Simulation summary

1. AgAlS$_4$Sn in I-4, tetragonal: B1WC computed direct gap E$_g$,dir 2.796 eV
2. Cu3VS3Te in R3m: DFT-PBEsol B$_0$ 48 GPa
3. CK$_2$N$_2$ in C2/m, monoclinic: r2SCAN+D4 direction-averaged optical dielectric constant 2.621, long-wavelength index of refraction (isotropic average) 1.619
4. HfNbRuZn in I4/mmm, tetragonal: DFT-PBEsol volume per atom 16.3 A^3/atom
5. AlCHf$_2$ MAX phase in P6$_3$/mmc, hexagonal, at the lattice parameters of Hf$_2$GaC: DFT-r2SCAN (remark: without LO-TO splitting) highest Γ-point phonon frequency 600 cm⁻¹
6. B$_2$BaMgS$_6$Sr in Cm, monoclinic, +1% (100) biaxial strain: PET-MAD-S 1.6 (machine-learned potential) strain energy E$_s$ 1.490 meV per atom, average in-plane stress (tensile positive) 1.042 GPa
7. AgMgZr in P4/nmm, tetragonal: DFT (LDA) volume per atom 19.3 A^3/atom
8. Ca$_5$Se$_4$Te in Immm, orthorhombic, P = 1 GPa: DFT-PBEsol (remark: without LO-TO splitting) highest Γ-point phonon frequency 246 cm⁻¹
9. BaBr$_3$Cs in R-3c, rhombohedral: DFT-HSE06 density ρ 3.583 g cm⁻³, nearest-neighbor distance averaged over all atoms 3.279 angstrom, unit-cell parameter a 8.843 angstrom, lattice parameter c 20.94 angstrom, average of the 6 shortest interatomic distances from the Ba site 3.194 angstrom [measured: BaBr3Cs (phase not stated): density = 3.8 g/cm³ (single crystal, Eu-doped)]
10. MoNNb in P4/nmm, tetragonal: PBEsol+DMFT maximum dynamically screened moment of a d shell in the paramagnetic state 0.063 μ_B, largest instantaneous d-shell moment m$_{inst}$ 1.724 μ_B, mass enhancement m*/m 1.099
11. AgBa$_2$ in I4/mmm, tetragonal: DFT-PBEsol second-order elastic constant C$_{13}$ 9.30 GPa, second-order elastic constant C$_{33}$ 26.93 GPa, second-order elastic constant C$_{44}$ 9.31 GPa, unscreened plasma energy averaged over polarisation directions 3.391 eV, Drude ħω_p (ab-plane component) 3.530 eV, free-carrier plasma energy in the c direction 3.094 eV
12. MoSi$_2$Zr in P2$_1$/m, monoclinic: r2SCAN+SOC enthalpy of formation -0.55 eV atom⁻¹
13. MgPd2Ag in C2/m: r2SCAN+D3(BJ) volume per atom 15.5 A^3/atom
14. CGe$_2$Sn in R3m, rhombohedral, +1% (0001) biaxial strain: r2SCAN+SOC D(E) averaged from about 0.2 eV below to about 0.2 eV above E$_F$ 0.045 states/eV per atom
15. AlCdGaSSe$_3$ in P1, triclinic, (001) in-plane biaxial strain of +2%, no out-of-plane cell relaxation: DFT-HSE06 computed bandgap energy 2.79 eV
16. AlCu$_2$Rh in P4mm, tetragonal: DFT-PBEsol free-carrier plasma energy in the c direction 3.754 eV, bulk resistivity × MFP, directional mean 12.38 10⁻¹⁶ Ω m², in-plane ρ$_0$ × λ (⊥ c) 10.14 10⁻¹⁶ Ω m², (ρλ)_c 22.12 10⁻¹⁶ Ω m², Poisson's ratio (Voigt–Reuss–Hill average) 0.350
17. Ta3MoGa2C2 in P3m1: DFT-r2SCAN D(E) averaged from about 0.2 eV below to about 0.2 eV above E$_F$ 0.409 states/eV per atom
18. In$_3$Pd$_2$ in P-3m1, trigonal: MACE-MPA-0 (machine-learned potential) (remark: without LO-TO splitting) highest Γ-point phonon frequency 170 cm⁻¹
19. MgNi$_4$Ti in F-43m, cubic: vdW-DF-C09 volume per atom 12.2 A^3/atom
20. CuNi$_2$Sn in I4/mmm, tetragonal, -1% (001) biaxial strain: DFT-HSE06 (remark: doubtful: it relaxed to a cell whose proportions differ from the given one's by over 8%) D(E) averaged from about 0.2 eV below to about 0.2 eV above E$_F$ 0.421 states/eV per atom, mean carrier speed at the Fermi energy 7.712 10⁵ m/s, strain energy E$_s$ 0.907 meV per atom, average in-plane stress (tensile positive) -1.140 GPa
21. GePt$_3$Si$_2$ in Cm, monoclinic: DFT-HSE06 D(E) averaged from about 0.2 eV below to about 0.2 eV above E$_F$ 0.323 states/eV per atom
22. Nb$_4$Ta$_3$ in I4/mmm, tetragonal, +0.75% (110) biaxial strain: DFT-r2SCAN (remark: without LO-TO splitting) highest Γ-point phonon frequency 201 cm⁻¹
23. AsPRu in Pmn2$_1$, orthorhombic: DFT-PBEsol shear modulus (VRH average) 129.2 GPa, Young's modulus (Voigt–Reuss–Hill average) 314.9 GPa, Poisson's ratio (Voigt–Reuss–Hill average) 0.218, longitudinal acoustic velocity (polycrystalline average) 6.943 km/s, transverse elastic wave velocity in the polycrystal 4.168 km/s
24. MoS$_8$TiV$_2$ in Pmm2, orthorhombic: vdW-DF2 D(E) averaged from about 0.4 eV below to about 0.4 eV above E$_F$ 0.537 states/eV per atom, spin polarization P close to the Fermi level 20.30 %, highest spin magnetic moment among all atomic sites 0.849 μ_B
25. Ca$_2$N$_4$TiZr in P2/m, monoclinic, P = 4 GPa: HISS computed bandgap energy 1.54 eV
26. BaPdInSi2 in I4mm: SevenNet-l3i5 (machine-learned potential) second-order elastic constant C$_{44}$ 21.59 GPa, Poisson's ratio (Voigt–Reuss–Hill average) 0.348, longitudinal acoustic velocity (polycrystalline average) 3.815 km/s, transverse elastic wave velocity in the polycrystal 1.842 km/s, θ$_D$^el 218.3 K
27. CdCu$_2$STe$_3$Ti in Cm, monoclinic: DFT-r2SCAN density ρ 5.515 g cm⁻³, nearest-neighbor distance averaged over all atoms 2.443 angstrom, unit-cell parameter a 8.488 angstrom, unit cell dimension b 8.445 angstrom, lattice parameter c 7.217 angstrom, lattice angle β of the conventional cell 125.2 deg
28. CH$_5$NO$_2$ in Pc, monoclinic, P = 4 GPa: BEEF-vdW volume per atom 7.9 A^3/atom
29. In4AlP4Bi in Imm2: PET-OMAD-S (machine-learned potential) volume per atom 26.4 A^3/atom
30. Al$_6$BGaN$_8$ in P-4m2, tetragonal, -1% (001) biaxial strain: DFT-r2SCAN ε$_⊥$ (normal to the (001) plane) 0.999 %
31. IO$_6$RhSr in P312, trigonal: MACE-MPA-0+D3(BJ) (machine-learned potential) enthalpy of formation -1.46 eV atom⁻¹
32. TaV$_4$W in F-43m, cubic: HSE03 volume per atom 14.3 A^3/atom